According to r²SCAN+rVV10, Ti2CS MAX phase has a total magnetic moment per atom of 0.00 μB per atom. At the DFT-r2SCAN level, Ti4Fe2As3 [No. 38] shows a total magnetic moment per atom of 0.00 μB per atom. According to DFT-HSE06, LN-type ZnSnO3 has a total magnetic moment per atom of 0.00 μB per atom. At the r²SCAN+rVV10 level, Pr4Rh3Cu [No. 25] (remark: 4f moments left out) shows a total magnetic moment per atom of 0.00 μB per atom. According to r²SCAN+rVV10, YHf2In4 [I4/mmm] has a total magnetic moment per atom of 0.00 μB per atom. According to r²SCAN+rVV10, Mg8CdZn3Te12 [No. 1] has a total magnetic moment per atom of 0.00 μB per atom. At the r²SCAN+rVV10 level, RbNd2AgS4 [No. 63] (remark: 4f moments left out) shows a total magnetic moment per atom of 0.00 μB per atom. At the DFT-r2SCAN level, Ag3SiTe4 [No. 121] shows a total magnetic moment per atom of 0.00 μB per atom.